Calculations on In₂Al₂Se₃S₃ (space group No. 5) with GGA-PBE (remark: doubtful: it includes the strain energy of another functional's geometry) yield a mixing enthalpy with respect to R32 InAlS₃ and R32 InAlSe₃ of 7.502 meV/atom.
Calculations on In₂Al₂Se₅S (space group No. 5) with r²SCAN (remark: doubtful: it includes the strain energy of another functional's geometry) yield a mixing enthalpy with respect to R32 InAlS₃ and R32 InAlSe₃ of 2.189 meV/atom.